Calculated properties

aqueous conversion of [Zr(C6H5O7)(OH)2(H2O)2]⁻ (capped trigonal prismatic, singlet, ligand bound by 1 alcohol O and 2 carboxyl O, protonated at carboxyl O) to [Zr(C6H5O7)(OH)2(H2O)2]⁻ (capped octahedral, singlet, ligand bound by 1 alcohol O and 2 carboxyl O, protonated at carboxyl O), ligand, in any protonation state: citrate by ωB97M-V/SMD//B3LYP-D4 with 12 explicit outer waters and a learned potential's vibrations (remark: not checked against measurements; unsure by about 10 kJ/mol) -> standard Gibbs free energy change at 25 °C 9.0 kJ/mol
the aqueous conversion of [Sn(C2H8NO)2(OH)2]²⁺ (distorted seesaw, singlet, ligand bound by 2 alcohol OH, protonated at amine N ×2 and coordinated alcohol O ×2) to [Sn(C2H7NO)2]²⁺ (seesaw, singlet, ligand bound by 2 alcohol OH and 2 amine N, protonated at coordinated alcohol O ×2), balanced by liquid water; ligand, in any protonation state: ethanolamine by ωB97M-V/SMD//B3LYP-D4 with no outer waters (remark: not checked against measurements) -> standard Gibbs free energy change at 25 °C -10.7 kJ/mol